[RPBE//r2SCAN+rVV10] α-quartz SiO₂ (101̄0) slab, vicinal silanol coverage 7.6 nm⁻², etch step (*O)SiF3 + HF(g) → *OH + SiF4(g) (HF breaking the last Si-O back bond; once the site has reacted with 2 HF), simulation box with 1.31 nm² in-plane area (remark: not checked against measurements): ΔE_ads prior to reaction (< 0 when bound) = -0.27 eV, ΣE(isolated products) − ΣE(isolated reactants) = -0.69 eV, energy of reaction from infinitely separated reactants to surface-bound products prior to desorption = -0.37 eV, desorption energy of the gas-phase product = -0.31 eV